Simulation summary

TaNbC (P3m1), neutral carbon vacancy (V$_\text{C}$), C-rich / DFT-r2SCAN / energy of formation: 3.38 eV
Hf$_{3}$SbN$_{3}$ (C2/m) / DFT-r2SCAN / cell volume per atom: 16.6 Å^3/atom
Rb$_{2}$Sr$_{3}$Cl$_{8}$ (C2/m) / DFT-HSE06 / calculated minimum direct band gap: 6.65 eV
K$_{3}$Al$_{2}$F$_{9}$ (P6$_{3}$/m) / r2SCAN+rVV10 / cell volume per atom: 19.4 Å^3/atom
Mo3O8 (P21) / r2SCAN+U / calculated energy band gap: 1.18 eV
Sc$_{2}$ReSi$_{2}$ (Immm) / r2SCAN with the RPA's correction / mean formation energy of a set of vacancies (RPA-corrected): 2.69 eV
Ir3OsSb3Te2S3 (P21) / DFT-HSE06 / calculated minimum direct band gap: 1.46 eV / calculated band-gap energy (incl. SOC): 1.25 eV
Mn2GeO6 (P-31m), ion: O, by: vacancy, directions: 1 / a search for hops corrected in HSE06 (with a learned potential, which alone relaxed some or all structures) / O vacancy migration barrier along the lowest-energy path (HSE06): 2.20 eV
SrCu$_{2}$Si$_{2}$ (I4/mmm) / DFT-PBEsol / enthalpy of formation: -0.40 eV atom⁻¹
Rb2Li2Cu2SeS2 (I-4m2) / rev-vdW-DF2 / net spin moment: 0.00 Bohr magnetons per atom
FeB$_{3}$ (P2$_{1}$/m) / DFT-r2SCAN / compression modulus: 283 GPa
Ti$_{32}$CuC$_{28}$ (R32) / DFT-r2SCAN / net spin moment: 0.00 Bohr magnetons per atom
Ti$_{7}$S$_{8}$ (Amm2) / DFT-PBEsol / formation energy ΔE$_{cp}$ relative to the most competing phases: 80 meV atom⁻¹ / total DOS at the Fermi energy: 0.15 per eV per atom
ZnHfN2 (P3m1) / DFT-HSE06 / calculated energy band gap: 3.37 eV
Pd8Zn3Al4Ge (Pm-3m), (110) surface / DFT-r2SCAN / E$_{surf}$: 1.21 J m⁻²
Cu$_{3}$TiO$_{4}$ (P2/m) / r2SCAN+U / net spin moment: 0.00 Bohr magnetons per atom
Cs$_{4}$Na$_{2}$La$_{2}$H$_{3}$F$_{9}$ (Pm-3m), (111) surface / DFT-r2SCAN (remark: may be polar) / E$_{surf}$: 0.48 J m⁻²
SbO2F (C2/c) / DFT-HSE06 / calculated energy band gap: 3.34 eV
Al$_{8}$CO$_{4}$N$_{4}$ (P1) / DFT-HSE06 / calculated energy band gap: 4.67 eV
delta-NiIn, (111) surface, no spin / DFT-r2SCAN / work function φ: 4.46 eV
MoTeSe (Pnnm) / r2SCAN+rVV10 / shear modulus μ: 30 GPa / elastic modulus (E): 73 GPa
NiRh2O6 (P42/mnm) / DFT-r2SCAN / shear modulus μ: 71 GPa / elastic modulus (E): 194 GPa
Ac$_{2}$MgTiS$_{6}$ (P2$_{1}$/c), (010) surface / r2SCAN+rVV10 / E$_{surf}$: 0.76 J m⁻²
Ca$_{2}$C$_{3}$ (Pa-3) / DFT-r2SCAN / shear modulus μ: 23 GPa / elastic modulus (E): 61 GPa
KBa$_{3}$ZnTa$_{3}$N$_{8}$ (P-4) / a learned potential, on a structure that the potential relaxed and DFT didn't / volume after relaxation with a machine-learning interatomic potential instead of DFT: 17.63 Å^3/atom / ΔE$_{f}$ with both energy and relaxation from an ML potential instead of DFT: -0.970 eV atom⁻¹ / MLIP energy above competing phases (MLIP-relaxed structure, no DFT relaxation): 50 meV atom⁻¹
ZnSn$_{2}$O$_{5}$ (Cmcm) / DFT-r2SCAN / enthalpy of formation: -1.73 eV atom⁻¹
Sr$_{2}$La$_{3}$Ge$_{3}$ (P6$_{3}$/mcm) / DFT-r2SCAN / net spin moment: 0.00 Bohr magnetons per atom
Cs2Se2 (Pbam), interstitial H / the study of a defect (r2SCAN+rVV10, against HSE06's band edges) / mid-gap defect formation energy in the most favourable chemical-potential limit: 0.77 eV / E$_{f}$(H_i⁺, E$_{F}$ = E$_{VBM}$): 0.84 eV
LiIn2Al2As3Te2 (I-4m2) / r2SCAN+rVV10 / shear modulus μ: 22 GPa / elastic modulus (E): 57 GPa
Na$_{3}$HI$_{2}$ (Pnma) / DFT-HSE06 / calculated minimum direct band gap: 4.54 eV / calculated band-gap energy (incl. SOC): 4.40 eV
ordered Ba$_{0.2}$Sr$_{0.8}$O (R-3m) / r2SCAN+rVV10 / density: 5.37 g/cm³ / formation energy ΔE$_{cp}$ relative to the most competing phases: 28 meV atom⁻¹ / cohesive energy of the solid: 5.40 eV atom⁻¹
Mn2SiO5 (Pnnm) / DFT-HSE06 / calculated energy band gap: 2.95 eV